When the BaF6MgNi(10-11) surface (P-31c, #163) (outermost layer F, subsurface F and Mg, from the bulk band edges) is calculated with hybrid DFT (HSE06), the VBM depth below vacuum is 8.04 eV.
When an isolated Ti solute atom in Ni3Sn4 (C2/m, #12) is calculated with DFT (r2SCAN) (remark: it replaces Sn; with a chemical potential of 0.0 eV for the replaced atom), the heat of solution ΔH_sol from the pure element is -0.11 eV.
When the F_O defect in HfZrO4 (HZO) (Cmmm, #65) (4g position, fractional coordinates 0.3, 0, 0, growth environment where the defect forms most readily) is calculated with r2SCAN with HSE06 band edges (remark: further charges may be stable), the energy of formation for net charge +1 with the electron chemical potential at the VBM is -4.12 eV, the energy of formation for net charge 0 with the electron chemical potential at the VBM is 0.54 eV and the energy of formation for net charge -1 with the electron chemical potential at the VBM is 5.87 eV.
When the V_Ti[0] defect in N8SiTi7 (Fm-3m, #225) (Wyckoff 4a, (x, y, z) = (0, 0, 0), Ti-rich chemical potentials) is calculated with DFT (r2SCAN), the formation energy without structural relaxation is 1.49 eV and the ΔM_net is 0.0 μ_B.